r2SCAN+rVV10 gives Br6Cu2Ti (space group R-3) (remark: doubtful) a hole mass (harmonic mean over directions) of 1.100 m_e.

DFT (r2SCAN) predicts that MgO4Sr (space group C2) has a hole mass (harmonic mean over directions) of 1.850 m_e.

DFT (PBEsol) gives Mg6ZnO7 (space group R-3m) a hole mass (harmonic mean over directions) of 1.581 m_e, a shear modulus (Hill average) of 113.2 GPa, a Young's modulus (Hill average) of 276.2 GPa, an elastic constant C11 of 331.6 GPa and an elastic constant C12 of 86.43 GPa.

r2SCAN-L gives AsCdInS (space group R3m) a hole mass (harmonic mean over directions) of 0.095 m_e.

DFT (LDA) predicts that AlGa2NP2 (space group I-4m2) has a hole mass (harmonic mean over directions) of 0.255 m_e.

DFT (PBEsol) predicts that BaO2S2SrZn2 (space group P3m1) has a hole mass (harmonic mean over directions) of 1.242 m_e, a shear modulus (Hill average) of 28.73 GPa, a Young's modulus (Hill average) of 75.20 GPa, an elastic constant C11 of 109.1 GPa and an elastic constant C12 of 52.89 GPa.

TASK gives AsSeI (space group P21/m) (remark: doubtful) a hole mass (harmonic mean over directions) of 1.046 m_e.

DFT (PBEsol) predicts that CsMg2NaP2 (space group P4mm) has a hole mass (harmonic mean over directions) of 0.678 m_e, a shear modulus (Hill average) of 13.22 GPa, a Young's modulus (Hill average) of 33.40 GPa, an elastic constant C11 of 70.89 GPa and an elastic constant C12 of 3.99 GPa.

MVS gives AcNaTe2 (space group P63/mmc) a hole mass (harmonic mean over directions) of 0.611 m_e.

DFT (PBEsol) gives HgAl2SeTe3 (space group P1) a hole mass (harmonic mean over directions) of 0.274 m_e, a shear modulus (Hill average) of 17.73 GPa, a Young's modulus (Hill average) of 44.74 GPa, a Poisson's ratio (Hill average) of 0.262 and a longitudinal speed of sound in a polycrystal of 3.118 km/s.

DFT (PBEsol) gives PtSSn (space group Pca21) (remark: doubtful) a hole mass (harmonic mean over directions) of 0.450 m_e.

DFT (r2SCAN) gives Li4OBrI (space group I4mm) a hole mass (harmonic mean over directions) of 2.460 m_e.